DFT results

| formula | symmetry | method | result | measured |
|---|---|---|---|---|
| Y2Mg3Zn3 | R3m | r²SCAN | shear elastic modulus 37 GPa; Young's modulus E 91 GPa | Y2Mg3Zn3 (W phase, Fm-3m): Young's modulus 56 GPa (phase within cast Mg-Zn-Y-Mn alloy, 5 mN load, nanoindentation) |
| NiTeO4 | P21/c | r²SCAN+U | ω_max(Γ) without LO-TO splitting 767 cm⁻¹; ratio of strongest-line to total infrared intensity (I_max/I_tot) 16 %; integrated molar absorption coefficient of the strongest IR line 629 km/mol per formula unit; ΣI_IR/V (all modes) 60.81 km/mol per Å³ | - |